Calculations on SrCu3Ge4O12 [Im-3] (-1% biaxial strain in the (001) plane) with r²SCAN yield a largest atomic spin magnetic moment of 0.664 Bohr magnetons, an E_strained − E_unstrained of 3.115 meV per atom and an average in-plane stress (σxx + σyy)/2 (tensile > 0) of -4.868 GPa. Calculations on MgHg3Te4 [P-43m] with LDA yield a calculated energy gap of 0.00 eV. Calculations on ordered FeS0.25Te0.75 [P4mm, No. 99] (under biaxial strain of +1.5% in the (001) plane) with r²SCAN+rVV10 (remark: doubtful) yield an E_strained − E_unstrained of 1.773 meV per atom and an average in-plane stress (σxx + σyy)/2 (tensile > 0) of 0.835 GPa. With PBEsol, we obtain for ordered RuGe0.5Si0.5 [P2_1, No. 4] (under biaxial strain of +1.2% in the (010) plane) an average volume per atom of 13.7 Å³/atom.